First-principles data

* orthorhombic Yb5Si4 [Pnma]: r2SCAN mean Bader basin volume (Yb) 17.5 Å³, mean Bader basin volume (Si) 30.5 Å³
* C10H14MnO9 [P-1]: r2SCAN+rVV10 mean Bader basin volume (Mn) 10.0 Å³, mean Bader basin volume (H) 4.3 Å³, mean Bader basin volume (C) 8.3 Å³, mean Bader basin volume (O) 15.3 Å³